First-principles data

At the r2SCAN level, orthorhombic SrNiGe2 (strontium nickel germanide) (space group Cmcm, orthorhombic) shows a rigidity modulus of 43.6 GPa, an E-modulus of 110 GPa, a negative ratio of transverse to axial strain of 0.26, a mass per unit volume of 6.13 g cm⁻³, a B of 76.3 GPa and an AU of 0.23.